Computed values

Formula & Symmetry & Method & Result \\
\hline
CePd2Ge2 & I4/mmm & r²SCAN & r.m.s. amplitude of thermal vibration of Ce along the c-axis at T = 298 K 0.089 Å; rms thermal displacement of Ce atoms normal to the c axis at 298 K 0.082 Å; r.m.s. amplitude of thermal vibration of Pd along the c-axis at T = 298 K 0.098 Å; rms thermal displacement of Pd atoms normal to the c axis at 298 K 0.114 Å; r.m.s. amplitude of thermal vibration of Ge along the c-axis at T = 298 K 0.091 Å; rms thermal displacement of Ge atoms normal to the c axis at 298 K 0.098 Å \\
Ag2FeSiS4 & Pc, no. 7 & r²SCAN & r.m.s. amplitude of vibration of silicon parallel to the a axis at 298 K 0.097 Å; rms vibrational amplitude of Si in the b direction at 298 K 0.100 Å; r.m.s. amplitude of thermal vibration of Si along the c-axis at T = 298 K 0.098 Å; r.m.s. amplitude of vibration of sulfur parallel to the a axis at 298 K 0.112 Å; rms vibrational amplitude of S in the b direction at 298 K 0.120 Å; r.m.s. amplitude of thermal vibration of S along the c-axis at T = 298 K 0.113 Å \\
Cd2ZnS3 & Imm2, no. 44 & r²SCAN & r.m.s. amplitude of vibration of cadmium parallel to the a axis at 298 K 0.127 Å; rms vibrational amplitude of Cd in the b direction at 298 K 0.126 Å; r.m.s. amplitude of thermal vibration of Cd along the c-axis at T = 298 K 0.129 Å; r.m.s. amplitude of vibration of zinc parallel to the a axis at 298 K 0.118 Å; rms vibrational amplitude of Zn in the b direction at 298 K 0.113 Å; r.m.s. amplitude of thermal vibration of Zn along the c-axis at T = 298 K 0.119 Å \\
vanadium dioxyfluoride & Cc, no. 9 & r²SCAN & r.m.s. amplitude of vibration of vanadium parallel to the a axis at 298 K 0.077 Å; rms vibrational amplitude of V in the b direction at 298 K 0.071 Å; r.m.s. amplitude of thermal vibration of V along the c-axis at T = 298 K 0.067 Å; r.m.s. amplitude of vibration of oxygen parallel to the a axis at 298 K 0.104 Å; rms vibrational amplitude of O in the b direction at 298 K 0.102 Å; r.m.s. amplitude of thermal vibration of O along the c-axis at T = 298 K 0.097 Å \\
thallium dihydrogen phosphite & Pna21, no. 33 & r²SCAN & r.m.s. amplitude of vibration of thallium parallel to the a axis at 298 K 0.164 Å; rms vibrational amplitude of Tl in the b direction at 298 K 0.159 Å; r.m.s. amplitude of thermal vibration of Tl along the c-axis at T = 298 K 0.186 Å; r.m.s. amplitude of vibration of hydrogen parallel to the a axis at 298 K 0.219 Å; rms vibrational amplitude of H in the b direction at 298 K 0.208 Å; r.m.s. amplitude of thermal vibration of H along the c-axis at T = 298 K 0.223 Å \\
MnScInF6 & P312, no. 149 & r2SCAN+U & r.m.s. amplitude of thermal vibration of F along the c-axis at T = 298 K 0.205 Å; rms thermal displacement of F atoms normal to the c axis at 298 K 0.178 Å \\
LaScGe2O7 & C2 & r²SCAN & r.m.s. amplitude of vibration of germanium parallel to the a axis at 298 K 0.066 Å; rms vibrational amplitude of Ge in the b direction at 298 K 0.071 Å; r.m.s. amplitude of thermal vibration of Ge along the c-axis at T = 298 K 0.065 Å; r.m.s. amplitude of vibration of oxygen parallel to the a axis at 298 K 0.089 Å; rms vibrational amplitude of O in the b direction at 298 K 0.091 Å; r.m.s. amplitude of thermal vibration of O along the c-axis at T = 298 K 0.099 Å \\
Ag2CdSiTe3S & Cm, no. 8 & r2SCAN+rVV10 & r.m.s. amplitude of vibration of silicon parallel to the a axis at 298 K 0.112 Å; rms vibrational amplitude of Si in the b direction at 298 K 0.112 Å; r.m.s. amplitude of thermal vibration of Si along the c-axis at T = 298 K 0.111 Å; r.m.s. amplitude of vibration of tellurium parallel to the a axis at 298 K 0.147 Å; rms vibrational amplitude of Te in the b direction at 298 K 0.137 Å; r.m.s. amplitude of thermal vibration of Te along the c-axis at T = 298 K 0.139 Å \\
FeAl2Se3S & P1 & r²SCAN & r.m.s. amplitude of vibration of selenium parallel to the a axis at 298 K 0.103 Å; rms vibrational amplitude of Se in the b direction at 298 K 0.103 Å; r.m.s. amplitude of thermal vibration of Se along the c-axis at T = 298 K 0.107 Å; r.m.s. amplitude of vibration of sulfur parallel to the a axis at 298 K 0.109 Å; rms vibrational amplitude of S in the b direction at 298 K 0.101 Å; r.m.s. amplitude of thermal vibration of S along the c-axis at T = 298 K 0.099 Å \\
MgBeTe2 & Pmn21, no. 31 & r2SCAN+rVV10 & r.m.s. amplitude of vibration of magnesium parallel to the a axis at 298 K 0.131 Å; rms vibrational amplitude of Mg in the b direction at 298 K 0.120 Å; r.m.s. amplitude of thermal vibration of Mg along the c-axis at T = 298 K 0.127 Å; r.m.s. amplitude of vibration of beryllium parallel to the a axis at 298 K 0.117 Å; rms vibrational amplitude of Be in the b direction at 298 K 0.114 Å; r.m.s. amplitude of thermal vibration of Be along the c-axis at T = 298 K 0.114 Å \\
ZnMn2GeO6 & R3, no. 146 & r2SCAN+U & r.m.s. amplitude of thermal vibration of Zn along the c-axis at T = 298 K 0.097 Å; rms thermal displacement of Zn atoms normal to the c axis at 298 K 0.075 Å; r.m.s. amplitude of thermal vibration of Mn along the c-axis at T = 298 K 0.067 Å; rms thermal displacement of Mn atoms normal to the c axis at 298 K 0.064 Å; r.m.s. amplitude of thermal vibration of Ge along the c-axis at T = 298 K 0.064 Å; rms thermal displacement of Ge atoms normal to the c axis at 298 K 0.058 Å \\
Bi2NiGeO6 & R3, no. 146 & r2SCAN+U & r.m.s. amplitude of thermal vibration of O along the c-axis at T = 298 K 0.082 Å; rms thermal displacement of O atoms normal to the c axis at 298 K 0.084 Å \\